First-principles data

Ge₂HfTaV₂ (#99) / r2SCAN / density of states within about 0.4 eV of the Fermi level: 0.428 states/eV per atom
Sc4InAlN6 (Pmm2), C substituting for N (site 1 of 6), 1 in 24 / PBEsol / substitution energy: 3.8 eV
KRbSiZn (#38) / evGW0@r2SCAN / calculated band gap: 1.2 eV
Cs₂MnSnTe₄ (#2), manganese-site bismuth, on 1 of 4 sublattice sites / PET-OMat-S (machine-learned potential) / substitution energy: 0.6 eV
Fe₄Nb₃P₄Zr (#6) / r2SCAN / density: 7.713 g/cm³ / mean distance to the nearest neighbour: 2.357 Å / lattice constant a: 6.170 Å / lattice constant b: 3.615 Å / lattice constant c: 6.922 Å / β of the conventional cell: 90.32 °
Mg6YTi (P4/mmm) / HSE06 / density of states within about 0.4 eV of the Fermi level: 0.479 states/eV per atom / spin polarisation near the Fermi level: -13.06 % / largest spin moment on one atom: 1.861 μB
Ba₂Ir₃O₉ (#197), iridium-site cobalt, on 1 of 6 sublattice sites / HSE06 / spin polarisation near the Fermi level: -87.79 % / net spin moment of the cell: 2 μB / largest spin moment on one atom: 0.921 μB
In7GaAsSb7 (Cm) / r2SCAN / lattice constant a: 7.898 Å / lattice constant b: 4.562 Å / lattice constant c: 29.95 Å
Ni₂ScZn₁₀ (#2), neutral vacant zinc site (site 5 of 6), pure-element reservoirs, 26-atom supercell / HSE06 (remark: doubtful: it includes the strain energy of another functional's geometry) / formation energy: 1.2 eV
Mg2Rh (Cmcm), neutral O interstitial, 36-atom cell, Mg-rich / MS-PBEl (remark: doubtful: it includes the strain energy of another functional's geometry) / formation energy: -2.4 eV
AlLaO₃ (#74) / PBEsol / electron effective mass: 0.63 electron masses
SnGeSi4N8 (Pm), neutral N vacancy (site 7 of 8), 28-atom cell, from the pure elements / PBEsol / formation energy: 1.7 eV